DFT results

According to r²SCAN, AlWO4 (C2/m) (+1.2% (001) biaxial strain) (remark: doubtful) has a harmonic average of the effective mass of holes over crystal directions of 6.955 mₑ.
At the r²SCAN+D3(BJ)-ATM level, C8H6Te2 (P21/c) (remark: doubtful) shows a harmonic average of the effective mass of holes over crystal directions of 1.530 mₑ.